First-principles data

With HSE03, we obtain for the (001) face of AlP3Si [Pnma] (12.1-Å-thick slab) a computed direct band gap of 1.076 eV.

With HSE06 hybrid DFT, we obtain for the (010) face of Cd2S2TeZn [Cm] (6.2-Å-thick slab) a computed direct band gap of 2.657 eV.